According to r2SCAN+D3(BJ), a neutral sulfur-site vacancy in AsS (space group C2/m, No. 12) (36-atom cell) (remark: doubtful: it relaxed to a cell whose proportions differ from the given one's by over 8%) has a density of states within about 0.4 eV of the Fermi level of 0.120 states/eV per atom.
At the DFT (r2SCAN) level, substitutional aluminum on the lead site in Pb₂TiNbO₆ (space group Fm3̄m, No. 225) (1 in 8) shows a density of states within about 0.4 eV of the Fermi level of 0.206 states/eV per atom.
At the hybrid DFT (HSE06) level, substitutional carbon on the nitrogen site in Ba₂IrAgN (space group P4/mmm, No. 123) (1 in 6) shows a density of states within about 0.4 eV of the Fermi level of 0.340 states/eV per atom.
According to hybrid DFT (HSE06), Mg3YNi8 (space group R3m) has a density of states within about 0.4 eV of the Fermi level of 0.571 states/eV per atom.